| formula | symmetry | case | functional | remark | result |
|---|---|---|---|---|---|
| ordered Sn₀.₃₇₅Si₀.₆₂₅ | C2/c | uniaxial strain ε = -3.6% along [100] | GGA-PBE | doubtful: the gap is so narrow that the bands may be inverted | conduction-band effective mass 0.28 m_0 |
| CoAg2 | P-3m1 | - | PBE+D2 | not the ground state | electronic DOS in a window of about ±0.2 eV centered on the Fermi energy 0.891 states/eV per atom; Fermi velocity averaged over the Fermi surface 3.771 10⁵ m/s; spin polarization P close to the Fermi level -68.91 %; largest local spin magnetic moment μ_spin 1.834 Bohr magnetons |
| Mg4SnSiO8 | F-43m | - | GGA-PBEsol | - | cell volume per atom 10.7 Å³ per atom |
| AlGaAsP | Pmm2 | - | r²SCAN | - | distance from As to its farthest first-shell neighbor 2.441 Å |
| GeSi7 | Pmm2 | - | r²SCAN | - | GH 67.43 GPa; Young's modulus (Voigt–Reuss–Hill average) 163.3 GPa; Poisson's ratio (Voigt–Reuss–Hill average) 0.211; empirically predicted hardness HV 10.18 GPa; speed of sound (longitudinal, polycrystalline) 8.203 km s⁻¹ |
| Ge₃C₅ | Cm | - | GFN1-xTB (tight binding) | - | theoretical band gap 0.00 eV |
| AlB₃N₄ | Pmm2 | at a pressure of 1.5 GPa | PBE+D3(BJ) | - | distance from N to its farthest first-shell neighbor 1.583 Å; ΔV/V0 -3.937 % |
| PbCdTe₂ | P3m1 | - | rSCAN | - | cell volume per atom 41.0 Å³ per atom |